Simulation summary

| crystal | space group | system | theory | E_sol(Pb) [eV] | E_sol(Pb) at the solubility limit [eV] | change in crystal volume on incorporating a single lead impurity [Å³] |
|---|---|---|---|---|---|---|
| Ta4C2N | R-3m | dilute Pb solute | r²SCAN | 4.02 | 4.02 | 5.6 |